Simulation summary

Formula & Symmetry & Case & Functional & Remark & Result \\
\hline
InTaO4 & C2/m & - & r²SCAN & - & calculated band gap 4.09 eV \\
In1 Sn2 Zr1 & P4/mmm & (110) surface plane, slab thickness = 10.9 Å & mBEEF & - & calculated band gap 0.00 eV \\
Ge3 Ti4 W1 & C2/c & neutral germanium vacancy (next to 2 Ge and 8 Ti), 32-atom cell, chemical potentials of the pure elements & r²SCAN & - & formation energy 3.07 eV \\
Fe3Pd4Ni & I4/mmm & - & PBEsol+DMFT & - & largest lasting moment of a d shell in the paramagnet 2.823 μB; largest instantaneous moment of a d shell 2.955 μB \\
ordered ZnS$_{0.375}$Se$_{0.375}$Te$_{0.25}$ & P3m1 & neutral sulfur vacancy (site 2 of 3), 48-atom cell, chemical potentials of the pure elements & DFT-LDA & doubtful: it includes the strain energy of another functional's geometry & formation energy 4.41 eV \\
Fe1 Pt2 W1 & I4/mmm & - & GGA-PBEsol & - & volume 14.0 Å³ per atom \\
Ba1 Bi1 O4 Sb1 & C2/m & - & HSE06+D3(BJ) & - & calculated band gap 3.80 eV \\
Co1 Cu1 Pt2 & I4/mmm & (100) surface plane, slab thickness = 5.7 Å & vdW-DF-C09 & - & net magnetic moment 0.68 μB per atom \\
Zr6ZnSb2 & P31m & neutral Zr vacancy (11-fold site), 27-atom cell, from the pure elements & r²SCAN+SOC & doubtful: it includes the strain energy of another functional's geometry & formation energy 3.18 eV \\
Cu1 Mg1 P1 & P6$_3$mc & (11$\bar{2}$0) surface plane, slab thickness = 5.9 Å & DFT-LDA & doubtful: the cells may differ in a second way, such as a distortion that only some of them made, so their differences needn't come from the stated change & electron affinity 3.96 eV \\
Ga1 Te1 Y2 & R$\bar{3}$m & (10$\bar{1}$0) surface plane, slab thickness = 9.3 Å & GGA-PBEsol & - & mean distance to the nearest neighbour 2.867 Å; distance between the film's outermost nuclei 8.149 Å; shortest distance between two atoms 2.543 Å \\
Ni4 O8 Sr1 & R$\bar{3}$m & palladium dopant on a nickel site (site 1 of 2), 1 in every 8 substituted & N12-SX & - & calculated widest gap near the Fermi level 1.729 eV; calculated gap between filled and empty levels 1.729 eV; net spin moment of the cell 4 μB; largest spin moment on one atom 0.802 μB \\
ordered Si$_{0.5}$Ge$_{0.5}$ & Pnnm & (001) surface plane, H-terminated 7.9 Å slab & PET-OMat-S (machine-learned potential) & - & surface energy relative to the bulk and H2 molecules 0.164 J/m² \\
Fe1 O5 P1 Zn1 & P$\bar{1}$ & neutral iron vacancy (site 1 of 2), simulation box of 32 atoms & GGA-PBEsol & - & net spin moment of the cell 4 μB; largest spin moment on one atom 2.946 μB \\
Mg1 Pd4 Sn2 & R$\bar{3}$m & (0001) surface plane, slab thickness = 7.2 Å & GGA-PBEsol & - & surface energy 0.79 J/m² \\
Al1 Ba1 H1 Sn1 & - & slab model of the (11$\bar{2}$0) surface, thickness t ≈ 11 Å (ordered-cell indices), Cl substitution at the outermost H sites & WC & - & ionization potential 3.97 eV \\
Al2 Nb1 W12 & I4/m & - & SevenNet-l3i5 (machine-learned potential) & - & shear modulus (Hill average) 77.65 GPa; Young's modulus (Hill average) 212.8 GPa; elastic constant C11 378.4 GPa; elastic constant C12 204.4 GPa; elastic constant C13 234.1 GPa; elastic constant C33 365.1 GPa \\
Al3 As2 Ga3 P4 & Cm & neutral gallium vacancy (site 3 of 3), simulation box of 36 atoms & PBEsol+SOC & - & largest spin moment on one atom 0.191 μB; largest orbital moment on one atom, in size 0.001 μB \\
Cu2Co2TiSnSe8 & C2/m & - & PET-OMat-S (machine-learned potential) & - & elastic Debye temperature 273.6 K \\
Br4 H4 Hf4 S3 Te1 & R3m & - & rev-vdW-DF2 & - & volume 18.6 Å³ per atom \\
Br4 Fe1 Na2 & Cmmm & - & r²SCAN+rVV10 & - & largest spin moment on one atom 3.642 μB \\
Ga1 In2 Se3 & C2/m & neutral indium vacancy (next to 1 In and 3 Se), simulation box of 36 atoms & HSE06+D3(BJ) & - & calculated gap between filled and empty levels 0.846 eV; net spin moment of the cell 1 μB; largest spin moment on one atom 0.445 μB \\
Hf1 O4 Zn2 & Pbam & (010) surface plane, slab thickness = 14.4 Å & GGA-PBEsol & - & surface energy 0.46 J/m² \\
ordered W$_{0.5}$Mo$_{0.5}$Ge$_2$ & P4/mmm & (110) surface plane, slab thickness = 7.0 Å & GGA-PBEsol & - & surface energy 1.92 J/m² \\
Cd3 Se1 Te2 & Cm & - & HISS & - & calculated widest gap near the Fermi level 1.730 eV; calculated gap between filled and empty levels 1.730 eV \\
Ba2 Fe3 O8 Y1 & P4/mmm & bromine dopant on an oxygen site (site 1 of 3), 6.25% Br doping & HSE & not the ground state & net spin moment of the cell 29 μB; largest spin moment on one atom 3.982 μB \\
Au3 Cu7 & C2/m & (100) surface plane, slab thickness = 13.3 Å & HSE & - & work function 4.54 eV \\
Pb2RuBiO6 & - & (001) film, about 8 Å thick (on the ordered crystal's own axes), with Ba for the outermost Pb & HISS & - & largest spin moment on one atom 1.774 μB \\
Cd5 Mg1 S1 Te5 & P3m1 & neutral cadmium vacancy (site 2 of 5), 36-atom cell, chemical potentials of the pure elements & GGA-PBEsol & - & formation energy 2.33 eV \\
In1 Sc2 Se1 & R$\bar{3}$m & - & GGA-PBEsol & - & elastic constant C13 60.75 GPa; elastic constant C33 120.6 GPa; elastic constant C44 57.08 GPa; Poisson's ratio (Hill average) 0.281; longitudinal speed of sound in a polycrystal 4.844 km/s; transverse speed of sound in a polycrystal 2.671 km/s \\
SrCaU2O8 & P2/m & neutral O vacancy (site 2 of 4), 24-atom cell & HSE & - & calculated widest gap near the Fermi level 1.518 eV; calculated gap between filled and empty levels 0.313 eV; net spin moment of the cell 2 μB; largest spin moment on one atom 0.799 μB \\
Se4 Sn1 Tl2 Zn1 & I$\bar{4}$2m & (100) surface plane, slab thickness = 8.0 Å & HSE & - & surface energy 0.13 J/m² \\